Computed values

PBEsol on rescaled r2SCAN geometries run on Ti in P6_3/mmc, O bound to a monovacancy, O next to 5 Ti (remark: not checked against measurements; a site further from the vacancy may bind it more) finished: Eb of interstitial O to the vacancy (no ZPE, Eb > 0 for attraction) = -0.06 eV, zero-point-corrected vacancy binding energy E_bind of interstitial O (ZPE from r2SCAN, positive when binding is favorable) = -0.06 eV
r2SCAN+rVV10 on rescaled r2SCAN geometries run on Mo3Al in Pm-3n, one O atom captured by the Al monovacancy, O next to 4 Mo (remark: not checked against measurements) finished: Eb of interstitial O to the vacancy (no ZPE, Eb > 0 for attraction) = 1.77 eV, zero-point-corrected vacancy binding energy E_bind of interstitial O (ZPE from r2SCAN, positive when binding is favorable) = 1.80 eV
RPBE on rescaled r2SCAN geometries run on Ni2Al3 in P-3m1, O trapped at a vacancy of Ni, O next to 4 Al (remark: not checked against measurements) finished: Eb of interstitial O to the vacancy (no ZPE, Eb > 0 for attraction) = 0.95 eV, zero-point-corrected vacancy binding energy E_bind of interstitial O (ZPE from r2SCAN, positive when binding is favorable) = 0.96 eV
PBEsol on rescaled r2SCAN geometries run on TiB2 in P6/mmm, one O atom captured by the B monovacancy, O next to 1 B (remark: not checked against measurements) finished: Eb of interstitial O to the vacancy (no ZPE, Eb > 0 for attraction) = 3.35 eV, zero-point-corrected vacancy binding energy E_bind of interstitial O (ZPE from r2SCAN, positive when binding is favorable) = 3.38 eV
RPBE on rescaled r2SCAN geometries run on Au in Fm-3m, O bound to a monovacancy, O next to 3 Au (remark: not checked against measurements) finished: Eb of interstitial O to the vacancy (no ZPE, Eb > 0 for attraction) = 0.34 eV, zero-point-corrected vacancy binding energy E_bind of interstitial O (ZPE from r2SCAN, positive when binding is favorable) = 0.36 eV
r2SCAN+rVV10 on rescaled r2SCAN geometries run on Os in P6_3/mmc, O bound to a monovacancy, O next to 3 Os (remark: not checked against measurements) finished: Eb of interstitial O to the vacancy (no ZPE, Eb > 0 for attraction) = 3.64 eV, zero-point-corrected vacancy binding energy E_bind of interstitial O (ZPE from r2SCAN, positive when binding is favorable) = 3.67 eV
r2SCAN run on Ti2AlC in P63/mmc, O trapped at a vacancy of C, O next to 6 Ti (remark: not checked against measurements) finished: Eb of interstitial O to the vacancy (no ZPE, Eb > 0 for attraction) = 2.97 eV, Eb of interstitial O to the vacancy (with ZPE, Eb > 0 for attraction) = 2.96 eV
PBEsol on rescaled r2SCAN geometries run on RuSi in Pm-3m, O trapped at a vacancy of Ru, O next to 2 Si and 1 Ru (remark: not checked against measurements) finished: Eb of interstitial O to the vacancy (no ZPE, Eb > 0 for attraction) = 2.55 eV, zero-point-corrected vacancy binding energy E_bind of interstitial O (ZPE from r2SCAN, positive when binding is favorable) = 2.57 eV
RPBE on rescaled r2SCAN geometries run on Ru2Al3 in I4/mmm, one O atom captured by the Ru monovacancy, O next to 5 Al (remark: not checked against measurements) finished: Eb of interstitial O to the vacancy (no ZPE, Eb > 0 for attraction) = 2.45 eV, zero-point-corrected vacancy binding energy E_bind of interstitial O (ZPE from r2SCAN, positive when binding is favorable) = 2.48 eV
PBEsol on rescaled r2SCAN geometries run on RhAl in Pm-3m, O trapped at a vacancy of Al, O next to 4 Al and 1 Rh, one Rh atom moved from its own site to a site of Al (remark: not checked against measurements) finished: Eb of interstitial O to the vacancy (no ZPE, Eb > 0 for attraction) = 0.56 eV, zero-point-corrected vacancy binding energy E_bind of interstitial O (ZPE from r2SCAN, positive when binding is favorable) = 0.57 eV
RPBE on rescaled r2SCAN geometries run on TaN in P-6m2, O trapped at a vacancy of Ta, O next to 2 Ta and 4 N (remark: not checked against measurements) finished: Eb of interstitial O to the vacancy (no ZPE, Eb > 0 for attraction) = 1.16 eV, zero-point-corrected vacancy binding energy E_bind of interstitial O (ZPE from r2SCAN, positive when binding is favorable) = 1.18 eV
RPBE on rescaled r2SCAN geometries run on Al in Fm-3m, O bound to a monovacancy, O next to 3 Al (remark: not checked against measurements) finished: Eb of interstitial O to the vacancy (no ZPE, Eb > 0 for attraction) = 0.12 eV, zero-point-corrected vacancy binding energy E_bind of interstitial O (ZPE from r2SCAN, positive when binding is favorable) = 0.12 eV